Relaxed structures from a DFT study of Hf(HBr)(NH2)Br2 adsorbed on Hf/N-terminated HfN(100)

They can include metastable forms and reference structures, such as a clean host or a free molecule. Learned potentials proposed many of the starting structures, and made any amorphous part.

A slab (Br3H3Hf41N41), relaxed in rev-vdW-DF2 with the first 40 atoms held:
88
Lattice="10.1277 0 0 0 10.1277 0 0 0 25" pbc="T T F"
N 0.01 0 6
Hf 5.074 0 6
N 3.048 1.013 6
Hf 8.112 1.013 6
Hf 1.023 2.026 6
N 6.087 2.026 6
Hf 4.061 3.038 6
N 9.125 3.038 6
N 2.035 4.051 6
Hf 7.099 4.051 6
Hf 0.01 5.064 6
N 5.074 5.064 6
Hf 3.048 6.077 6
N 8.112 6.077 6
N 1.023 7.089 6
Hf 6.087 7.089 6
N 4.061 8.102 6
Hf 9.125 8.102 6
Hf 2.035 9.115 6
N 7.099 9.115 6
Hf 0.01 0 8.265
N 5.074 0 8.265
Hf 3.048 1.013 8.265
N 8.112 1.013 8.265
N 1.023 2.026 8.265
Hf 6.087 2.026 8.265
N 4.061 3.038 8.265
Hf 9.125 3.038 8.265
Hf 2.035 4.051 8.265
N 7.099 4.051 8.265
N 0.01 5.064 8.265
Hf 5.074 5.064 8.265
N 3.048 6.077 8.265
Hf 8.112 6.077 8.265
Hf 1.023 7.089 8.265
N 6.087 7.089 8.265
Hf 4.061 8.102 8.265
N 9.125 8.102 8.265
N 2.035 9.115 8.265
Hf 7.099 9.115 8.265
Hf 5.055 0.009 10.513
Hf 8.143 1.026 10.516
Hf 4.034 3.032 10.513
Hf 7.121 4.043 10.515
Hf 0.03 5.055 10.526
Hf 3.013 6.078 10.515
Hf 6.089 7.089 10.52
Hf 9.163 8.1 10.513
Hf 2.014 9.117 10.524
N 3.043 1.009 10.57
N 6.088 2.026 10.565
N 9.126 3.044 10.562
N 2.036 4.052 10.57
N 5.067 5.06 10.567
N 8.124 6.077 10.564
N 1.023 7.087 10.558
N 4.053 8.101 10.571
N 7.107 9.121 10.567
N 0.011 10.126 10.57
Hf 1.024 2.025 10.673
Hf 6.083 2.025 12.695
Hf 5.089 5.075 12.696
Hf 8.101 6.088 12.698
Hf 4.071 8.095 12.708
Hf 7.092 9.107 12.695
Hf 3.086 0.986 12.831
N 8.082 1.009 12.79
N 4.099 3.047 12.78
Hf 2.075 4.074 12.831
N 7.084 4.057 12.815
N 0.001 5.083 12.777
N 3.067 6.1 12.78
N 9.111 8.079 12.772
N 2.047 9.085 12.769
N 5.108 10.115 12.785
Hf 10.115 10.096 12.829
N 1.021 2.026 12.894
Hf 9.098 3.058 12.864
Hf 1.022 7.087 12.925
N 6.088 7.091 12.852
H 0.945 7.094 14.815
Hf 1.038 2.019 15.013
N 9.253 3.085 15.138
H 9.308 4.039 15.51
Br 3.347 0.762 15.583
H 8.495 2.603 15.631
Br 2.235 4.277 15.594
Br 9.838 9.963 15.598

A slab (Br3H3Hf41N41), relaxed in rev-vdW-DF2 with the first 40 atoms held:
88
Lattice="10.1277 0 0 0 10.1277 0 0 0 25" pbc="T T F"
N 0.01 0 6
Hf 5.074 0 6
N 3.048 1.013 6
Hf 8.112 1.013 6
Hf 1.023 2.026 6
N 6.087 2.026 6
Hf 4.061 3.038 6
N 9.125 3.038 6
N 2.035 4.051 6
Hf 7.099 4.051 6
Hf 0.01 5.064 6
N 5.074 5.064 6
Hf 3.048 6.077 6
N 8.112 6.077 6
N 1.023 7.089 6
Hf 6.087 7.089 6
N 4.061 8.102 6
Hf 9.125 8.102 6
Hf 2.035 9.115 6
N 7.099 9.115 6
Hf 0.01 0 8.265
N 5.074 0 8.265
Hf 3.048 1.013 8.265
N 8.112 1.013 8.265
N 1.023 2.026 8.265
Hf 6.087 2.026 8.265
N 4.061 3.038 8.265
Hf 9.125 3.038 8.265
Hf 2.035 4.051 8.265
N 7.099 4.051 8.265
N 0.01 5.064 8.265
Hf 5.074 5.064 8.265
N 3.048 6.077 8.265
Hf 8.112 6.077 8.265
Hf 1.023 7.089 8.265
N 6.087 7.089 8.265
Hf 4.061 8.102 8.265
N 9.125 8.102 8.265
N 2.035 9.115 8.265
Hf 7.099 9.115 8.265
Hf 5.048 0.015 10.509
Hf 8.125 1.033 10.517
Hf 1.036 2.045 10.529
Hf 4.034 3.022 10.52
Hf 7.131 4.056 10.52
Hf 3.016 6.069 10.516
Hf 6.1 7.082 10.511
Hf 9.138 8.071 10.514
Hf 2.038 9.131 10.515
N 0.01 0.002 10.571
N 3.043 1.014 10.553
N 6.085 2.032 10.566
N 9.132 3.029 10.561
N 2.037 4.052 10.571
N 5.069 5.059 10.573
N 8.113 6.074 10.561
N 1.024 7.095 10.565
N 4.06 8.097 10.57
N 7.1 9.121 10.567
Hf 0.008 5.058 10.674
Hf 6.078 2.018 12.697
Hf 5.077 5.069 12.698
Hf 4.065 8.108 12.704
Hf 7.095 9.122 12.69
Hf 0.009 10.123 12.704
N 8.103 0.993 12.819
N 1.029 2.001 12.794
N 4.093 3.03 12.785
Hf 2.08 4.044 12.832
N 7.071 4.037 12.798
N 3.08 6.093 12.783
Hf 8.071 6.104 12.818
Hf 1.038 7.129 12.822
N 6.057 7.11 12.791
N 9.111 8.135 12.78
N 2.046 9.142 12.761
N 5.083 10.121 12.793
Hf 3.056 0.991 12.926
Hf 9.108 3.009 12.867
N 0.007 5.061 12.896
H 3.127 0.859 14.821
Hf 0.007 5.094 15.009
N 9.198 3.115 15.145
H 9.783 2.379 15.556
H 8.284 3.071 15.607
Br 2.294 3.956 15.594
Br 7.766 6.126 15.593
Br 1.121 7.466 15.577

A slab (Br3H3Hf41N41), relaxed in rev-vdW-DF2 with the first 40 atoms held:
88
Lattice="10.1277 0 0 0 10.1277 0 0 0 25" pbc="T T F"
N 0.01 0 6
Hf 5.074 0 6
N 3.048 1.013 6
Hf 8.112 1.013 6
Hf 1.023 2.026 6
N 6.087 2.026 6
Hf 4.061 3.038 6
N 9.125 3.038 6
N 2.035 4.051 6
Hf 7.099 4.051 6
Hf 0.01 5.064 6
N 5.074 5.064 6
Hf 3.048 6.077 6
N 8.112 6.077 6
N 1.023 7.089 6
Hf 6.087 7.089 6
N 4.061 8.102 6
Hf 9.125 8.102 6
Hf 2.035 9.115 6
N 7.099 9.115 6
Hf 0.01 0 8.265
N 5.074 0 8.265
Hf 3.048 1.013 8.265
N 8.112 1.013 8.265
N 1.023 2.026 8.265
Hf 6.087 2.026 8.265
N 4.061 3.038 8.265
Hf 9.125 3.038 8.265
Hf 2.035 4.051 8.265
N 7.099 4.051 8.265
N 0.01 5.064 8.265
Hf 5.074 5.064 8.265
N 3.048 6.077 8.265
Hf 8.112 6.077 8.265
Hf 1.023 7.089 8.265
N 6.087 7.089 8.265
Hf 4.061 8.102 8.265
N 9.125 8.102 8.265
N 2.035 9.115 8.265
Hf 7.099 9.115 8.265
Hf 5.064 0.008 10.515
Hf 8.145 1.025 10.526
Hf 4.033 3.029 10.521
Hf 7.116 4.04 10.515
Hf 0.015 5.027 10.525
Hf 3.041 6.062 10.515
Hf 6.09 7.089 10.518
Hf 9.135 8.114 10.517
Hf 2.028 9.144 10.521
N 3.043 1.018 10.575
N 6.089 2.025 10.566
N 9.121 3.035 10.562
N 2.035 4.05 10.563
N 5.076 5.056 10.559
N 8.121 6.076 10.557
N 1.024 7.085 10.566
N 4.056 8.1 10.563
N 7.102 9.124 10.557
N 0.014 10.126 10.563
Hf 1.021 2.025 10.66
Hf 6.082 2.022 12.701
Hf 5.084 5.069 12.695
Hf 8.105 6.085 12.693
Hf 1.026 7.084 12.7
Hf 4.072 8.095 12.703
Hf 7.096 9.107 12.697
Hf 3.095 0.985 12.825
N 8.089 1.004 12.803
N 4.099 3.052 12.784
Hf 2.071 4.085 12.822
N 7.086 4.055 12.816
N 0.001 5.082 12.804
N 3.067 6.103 12.789
N 6.09 7.088 12.846
N 9.115 8.067 12.791
N 2.052 9.075 12.788
N 5.101 10.115 12.815
Hf 10.126 10.076 12.822
N 1.017 2.025 12.887
Hf 9.092 3.053 12.872
Hf 1.107 1.965 15.024
N 9.257 2.98 15.12
H 8.528 2.428 15.585
H 9.272 3.901 15.57
Br 2.136 4.346 15.588
Br 9.949 9.851 15.593
Br 3.356 0.827 15.786
H 3.508 0.44 17.678

A slab (Br3H3Hf41N41), relaxed in rev-vdW-DF2 with the first 40 atoms held:
88
Lattice="10.1277 0 0 0 10.1277 0 0 0 25" pbc="T T F"
N 0.01 0 6
Hf 5.074 0 6
N 3.048 1.013 6
Hf 8.112 1.013 6
Hf 1.023 2.026 6
N 6.087 2.026 6
Hf 4.061 3.038 6
N 9.125 3.038 6
N 2.035 4.051 6
Hf 7.099 4.051 6
Hf 0.01 5.064 6
N 5.074 5.064 6
Hf 3.048 6.077 6
N 8.112 6.077 6
N 1.023 7.089 6
Hf 6.087 7.089 6
N 4.061 8.102 6
Hf 9.125 8.102 6
Hf 2.035 9.115 6
N 7.099 9.115 6
Hf 0.01 0 8.265
N 5.074 0 8.265
Hf 3.048 1.013 8.265
N 8.112 1.013 8.265
N 1.023 2.026 8.265
Hf 6.087 2.026 8.265
N 4.061 3.038 8.265
Hf 9.125 3.038 8.265
Hf 2.035 4.051 8.265
N 7.099 4.051 8.265
N 0.01 5.064 8.265
Hf 5.074 5.064 8.265
N 3.048 6.077 8.265
Hf 8.112 6.077 8.265
Hf 1.023 7.089 8.265
N 6.087 7.089 8.265
Hf 4.061 8.102 8.265
N 9.125 8.102 8.265
N 2.035 9.115 8.265
Hf 7.099 9.115 8.265
Hf 8.14 1.026 10.521
Hf 4.029 3.03 10.516
Hf 7.115 4.04 10.514
Hf 0.019 5.027 10.516
Hf 3.053 6.093 10.514
Hf 6.061 7.104 10.509
Hf 9.136 8.119 10.513
Hf 2.055 9.131 10.526
Hf 5.045 10.11 10.523
N 3.048 1.013 10.572
N 6.08 2.02 10.571
N 9.119 3.037 10.553
N 2.038 4.057 10.564
N 5.073 5.058 10.569
N 8.114 6.081 10.564
N 1.023 7.088 10.575
N 4.058 8.103 10.554
N 7.097 9.121 10.568
N 0.019 10.123 10.571
Hf 1.02 2.02 10.674
Hf 6.08 2.027 12.695
Hf 5.081 5.069 12.702
Hf 8.107 6.083 12.686
Hf 1.023 7.088 12.708
Hf 7.096 9.109 12.702
Hf 3.088 0.998 12.841
N 8.08 1.005 12.799
N 4.092 3.052 12.783
Hf 2.056 4.087 12.814
N 7.079 4.064 12.816
N 10.123 5.089 12.789
N 3.061 6.096 12.759
N 6.098 7.082 12.793
N 9.114 8.071 12.793
N 2.049 9.083 12.788
N 5.108 10.114 12.788
Hf 10.12 10.087 12.826
N 1.018 2.025 12.897
Hf 9.09 3.057 12.857
Hf 4.071 8.078 12.931
H 4.152 7.911 14.821
Hf 1.026 2.05 15.013
N 9.188 3.007 15.141
Br 3.371 0.955 15.601
H 8.438 2.455 15.57
H 9.164 3.938 15.57
Br 2.058 4.423 15.575
Br 9.939 9.896 15.596

A slab (Br3H3Hf41N41), relaxed in rev-vdW-DF2 with the first 40 atoms held:
88
Lattice="10.1277 0 0 0 10.1277 0 0 0 25" pbc="T T F"
N 0.01 0 6
Hf 5.074 0 6
N 3.048 1.013 6
Hf 8.112 1.013 6
Hf 1.023 2.026 6
N 6.087 2.026 6
Hf 4.061 3.038 6
N 9.125 3.038 6
N 2.035 4.051 6
Hf 7.099 4.051 6
Hf 0.01 5.064 6
N 5.074 5.064 6
Hf 3.048 6.077 6
N 8.112 6.077 6
N 1.023 7.089 6
Hf 6.087 7.089 6
N 4.061 8.102 6
Hf 9.125 8.102 6
Hf 2.035 9.115 6
N 7.099 9.115 6
Hf 0.01 0 8.265
N 5.074 0 8.265
Hf 3.048 1.013 8.265
N 8.112 1.013 8.265
N 1.023 2.026 8.265
Hf 6.087 2.026 8.265
N 4.061 3.038 8.265
Hf 9.125 3.038 8.265
Hf 2.035 4.051 8.265
N 7.099 4.051 8.265
N 0.01 5.064 8.265
Hf 5.074 5.064 8.265
N 3.048 6.077 8.265
Hf 8.112 6.077 8.265
Hf 1.023 7.089 8.265
N 6.087 7.089 8.265
Hf 4.061 8.102 8.265
N 9.125 8.102 8.265
N 2.035 9.115 8.265
Hf 7.099 9.115 8.265
Hf 8.076 0.998 10.523
Hf 1.036 2.015 10.515
Hf 4.07 3.005 10.519
Hf 7.09 4.039 10.513
Hf 0.008 5.064 10.519
Hf 3.056 6.09 10.513
Hf 6.081 7.129 10.523
Hf 9.11 8.113 10.517
Hf 2.069 9.123 10.52
N 0.009 0 10.566
N 3.048 1.01 10.566
N 6.084 2.027 10.564
N 9.123 3.027 10.563
N 2.044 4.05 10.566
N 5.074 5.066 10.57
N 8.101 6.079 10.562
N 1.024 7.099 10.564
N 4.063 8.101 10.564
N 7.104 9.116 10.557
Hf 5.074 0 10.669
Hf 0.016 0.001 12.699
Hf 9.125 3.045 12.7
Hf 2.026 4.051 12.702
Hf 5.072 5.067 12.702
Hf 8.123 6.071 12.694
Hf 1.019 7.08 12.7
Hf 3.019 1.028 12.836
N 8.138 1.019 12.801
N 0.988 2.038 12.783
Hf 6.092 2.051 12.834
N 4.049 3.068 12.79
N 7.109 4.085 12.776
N 0.009 5.063 12.848
N 3.034 6.045 12.777
N 6.101 7.067 12.801
Hf 4.045 8.083 12.834
N 9.146 8.095 12.81
N 2.008 9.104 12.79
Hf 7.117 9.108 12.877
N 5.074 0 12.951
N 7.056 9.137 15.126
Hf 5.092 10.119 15.257
Br 6.312 2.337 15.548
Br 3.951 7.734 15.547
Br 2.684 1.194 15.559
H 7.04 8.228 15.6
H 7.776 9.691 15.602
H 5.231 10.05 17.122

A slab (Br3H3Hf41N41), relaxed in rev-vdW-DF2 with the first 40 atoms held:
88
Lattice="10.1277 0 0 0 10.1277 0 0 0 25" pbc="T T F"
N 0.01 0 6
Hf 5.074 0 6
N 3.048 1.013 6
Hf 8.112 1.013 6
Hf 1.023 2.026 6
N 6.087 2.026 6
Hf 4.061 3.038 6
N 9.125 3.038 6
N 2.035 4.051 6
Hf 7.099 4.051 6
Hf 0.01 5.064 6
N 5.074 5.064 6
Hf 3.048 6.077 6
N 8.112 6.077 6
N 1.023 7.089 6
Hf 6.087 7.089 6
N 4.061 8.102 6
Hf 9.125 8.102 6
Hf 2.035 9.115 6
N 7.099 9.115 6
Hf 0.01 0 8.265
N 5.074 0 8.265
Hf 3.048 1.013 8.265
N 8.112 1.013 8.265
N 1.023 2.026 8.265
Hf 6.087 2.026 8.265
N 4.061 3.038 8.265
Hf 9.125 3.038 8.265
Hf 2.035 4.051 8.265
N 7.099 4.051 8.265
N 0.01 5.064 8.265
Hf 5.074 5.064 8.265
N 3.048 6.077 8.265
Hf 8.112 6.077 8.265
Hf 1.023 7.089 8.265
N 6.087 7.089 8.265
Hf 4.061 8.102 8.265
N 9.125 8.102 8.265
N 2.035 9.115 8.265
Hf 7.099 9.115 8.265
Hf 8.131 0.999 10.529
Hf 4.03 3.026 10.514
Hf 7.119 4.039 10.517
Hf 0.014 5.032 10.52
Hf 3.041 6.063 10.511
Hf 6.101 7.116 10.51
Hf 9.107 8.129 10.521
Hf 2.028 9.148 10.516
Hf 5.09 10.125 10.515
N 3.054 1.011 10.566
N 6.088 2.026 10.571
N 9.115 3.032 10.561
N 2.033 4.05 10.561
N 5.08 5.063 10.566
N 8.118 6.079 10.566
N 1.018 7.094 10.573
N 4.056 8.103 10.569
N 7.101 9.121 10.554
N 0.011 10.127 10.571
Hf 1.017 2.028 10.673
Hf 6.082 2.027 12.704
Hf 5.08 5.068 12.69
Hf 8.105 6.086 12.697
Hf 1.027 7.086 12.697
Hf 4.066 8.098 12.703
Hf 3.087 0.998 12.822
N 8.088 1.005 12.795
N 4.094 3.052 12.78
Hf 2.064 4.092 12.818
N 7.079 4.06 12.819
N 10.124 5.093 12.797
N 3.069 6.106 12.791
N 6.08 7.08 12.793
N 9.117 8.07 12.785
N 2.051 9.083 12.783
Hf 0.003 10.084 12.833
N 5.101 10.116 12.762
N 1.02 2.029 12.896
Hf 9.096 3.056 12.867
Hf 7.076 9.106 12.928
H 6.945 9.025 14.823
Hf 1.053 2.03 15.01
N 9.204 2.973 15.146
Br 3.425 0.914 15.576
H 8.466 2.394 15.562
H 9.165 3.89 15.601
Br 2.088 4.399 15.592
Br 10.038 9.874 15.595
